Simulation summary

[PBE] Pb4SnS5 in I4/mmm, pressurized to 8 GPa: dilatation ΔV/V = -11.39 %